The band of the umbrella of CH3 bonded to Si (one mode per cell) at the reacting site after the step SiH3CH3(g) → SiH2CH3* + H* (at two bonded surface atoms (bare Si and bare Si)) on (110)-oriented silicon with hydrogen surface termination outside the reaction site (1.3 nm² per periodic cell) was studied in r2SCAN+rVV10 (remark: the product may have lower forms), where its ω_harm equals 1262 cm^-1 and its harmonic frequency of the deuterated isotopologue (D replacing H) equals 991 cm^-1.